According to r2SCAN, the lead scandium selenide PbSc2Se4 (space group No. 62) has an optical dielectric constant calculated with r2SCAN of 10.04.

According to r2SCAN, the tantalum nitride Ta2N (space group No. 164) (spin-paired calculation) has a mean atomic volume of 13.3 Å³/atom.

At the HSEsol level, the potassium lead sulfide K2PbS2 (space group No. 157) shows a net magnetization of 0.00 μ_B/atom.

At the r²SCAN+rVV10 level, the bismuth magnesium sulfide Bi2MgS4 (space group No. 227) shows a calculated density of 5.24 g/cm^3, a signed distance to the hull of all other phases (positive above) of 63 meV atom⁻¹ and a cohesive energy of the solid of 3.49 eV/atom.